Calculated properties

Task: estimate the DFT (r2SCAN) result for the cubic RuLu (310) surface (Pm-3m).
Answer: surface formation energy 1.99 J/m2

Task: estimate the DFT (r2SCAN) result for the monoclinic TaSbAs (20-3) surface (C2/m).
Answer: surface formation energy 0.77 J/m2

Q: What does r2SCAN+rVV10 give for the monoclinic CoCrTi2As2 (111) surface (P21/m)?
A: The surface formation energy is 2.00 J/m2.

Q: What does DFT (r2SCAN) give for the (100) surface of SnNbO3F (Pna21)?
A: The surface formation energy is 0.48 J/m2.